Computed values

We ran r2SCAN meta-GGA on Cd2HgSn2Te5 (#44) and found that its lowest optical phonon at the zone centre (negative if imaginary) is 27.59 cm⁻¹.